Calculated properties

crystal, symmetry, system, functional, remark, result, observed
In4GaP3As2, Cm, "neutral gallium-on-phosphorus antisite (Ga_P) (site 2 of 3), 30-atom supercell, referenced to the pure elements", r2SCAN, doubtful: it includes the strain energy of another functional's geometry, defect formation energy 2.45 eV, -
CaZrNP, R3m, "(11-20) surface plane, thickness t = 7.1 Å", PBE, -, ionization energy 3.80 eV, -
SnGe4STe4, Cm, "substitutional selenium impurity at the tellurium site (Se_Te) (site 2 of 4), 1 in every 12 substituted", rev-vdW-DF2, -, calculated widest gap near the Fermi level 0.578 eV; calculated gap between filled and empty levels 0.578 eV, -
LiCuIn2Se4, I-4, "neutral vacancy on the selenium sublattice (V_Se), 32-atom supercell, referenced to the pure elements", PBE, -, defect formation energy 1.95 eV, -
Ca2Au2Pb, P4/mbm, "(100) surface, 3.9 Å film", PBE+D3(BJ), -, work function 3.25 eV, -
BaZrO3, Cmmm, "N substituting for O (site 2 of 2), under +0.8% of biaxial strain in the (110) plane, 16.7% N", PBE, -, net spin moment of the cell 1 μB; largest spin moment on one atom 0.502 μB, -
Al3Ga2P3As2, Cm, "neutral vacancy on the aluminum sublattice (V_Al) (next to 4 As), supercell of 30 atoms", TPSS, doubtful, net spin moment of the cell 0.250 μB; largest spin moment on one atom 0.042 μB, -
rutile SnO2, P42/mnm, "P substituting for O, 1 in 16", PBEsol, doubtful, substitution energy 6.15 eV, -
1T-SnSSe, -, "sheet, 1 monolayer", PBE+D3, doubtful, electron affinity 5.10 eV, -
hexagonal diamond (carbon), -, "(0001) surface plane, d_slab = 10.4 Å, hydrogen termination", HSE06@PBE, -, ionization energy 3.81 eV, -
fcc cobalt, -, "(110) surface plane, thickness t = 12.4 Å", PBE, -, surface energy 2.47 J/m2, "Co (Fm-3m): mean surface energy 1.95 J/m² (solid-vapour, near melting point)"
Pb4S2SeTe, R3m, "neutral vacancy on the sulfur sublattice (V_S) (site 2 of 2), (0001)-oriented, in-plane biaxial strain of -2%, supercell size 32 atoms", PBE, -, mean outward shift of the defect site's first shell of neighbours -0.040 Å; largest shift of a host atom 0.105 Å, -
NbMoAs2, Imm2, "(100) surface, 10.0 Å film", PBE, -, work function 4.32 eV, -
PdBiSb, P-1, "(110) surface plane, thickness t = 9.4 Å", PBE, -, mean distance to the nearest neighbour 2.733 Å; distance between the film's outermost nuclei 7.820 Å; shortest distance between two atoms 2.664 Å, -
TaNbTc2, -, "(110) film, ~9 Å thick", PBEsol, -, calculated band gap 0.00 eV, -
In3GaSe3S, Pm, -, PBE+D3, doubtful: it includes the strain energy of another functional's geometry, energy of mixing from In3GaSe4 and In3GaS4 in the Pm structure -0.233 meV/atom, -
Na2CdSi, F-43m, "(110) surface plane, thickness t = 4.9 Å", MACE-MPA-0 (machine-learned potential), -, surface energy 0.23 J/m2, -
anti-bixbyite magnesium phosphide, -, "substitutional tellurium impurity at the phosphorus site (Te_P) (site 1 of 2), 1 in every 16 substituted", PET-OMat-S (machine-learned potential), -, substitution energy 0.36 eV, -
Mn, Fm-3m, "Co substituting for Mn, 1 in 27", PBE, doubtful, density of states within about 0.4 eV of the Fermi level 1.466 states/eV per atom, -
TaFeP, Pnma, "(001) surface plane, thickness t = 13.7 Å", PET-MAD-S 1.6 (machine-learned potential), -, surface energy 3.08 J/m2, -
alumina (Al2O3), R3m, "(11-20) surface plane, thickness t = 6.1 Å", HSE06@PBE, -, calculated band gap 5.65 eV, bulk Al2O3 (phase not stated): band gap 8.8 eV (approximate)
Ga2Al3Sb5, Imm2, -, rev-vdW-DF2, -, energy of formation -0.18 eV/atom, -
NbTaC2, P4/mmm, "(110) surface plane, thickness t = 11.2 Å", PBE, -, mean distance to the nearest neighbour 2.182 Å; distance between the film's outermost nuclei 9.116 Å; shortest distance between two atoms 2.104 Å, -
ZrTiSn2S8, -, sheet, RPBE, doubtful: it includes the strain energy of another functional's geometry, energy of formation -0.80 eV/atom, -